Simulation summary

| crystal | space group | system | functional | remark | result |
|---|---|---|---|---|---|
| CuCrO2 | #166 | for T = 600 K | r²SCAN+U | - | percentage ratio of third-order to harmonic forces under classical thermal sampling 22; four-phonon percentage of the total scattering rate of heat-carrying phonons 25; wave-like tunneling share of κL in percent 1 |
| AgSbTe2 | R-3m | holes | r²SCAN with spin–orbit coupling | The undoped crystal's own electrons and holes change the coefficient by 10 μV/K or more up to 10²¹ per cm³ at 300 K, up to 10²¹ at 600 K and up to 10²¹ at 900 K, and the second set's often at heavier doping and lower temperature too. Those values hang on the overlap, and on giving electrons and holes the same relaxation time. r2SCAN can close a real gap. HSE06 gives these bands no gap | thermoelectric power (TEP) at 600 K with doping of 1e+18 per cubic centimetre 23 μV K⁻¹; thermoelectric power (TEP) at 600 K with doping of 1e+19 per cubic centimetre 24 μV K⁻¹; thermoelectric power (TEP) at 600 K with doping of 1e+20 per cubic centimetre 27 μV K⁻¹; thermoelectric power (TEP) at 600 K with doping of 1e+21 per cubic centimetre 35 μV K⁻¹ |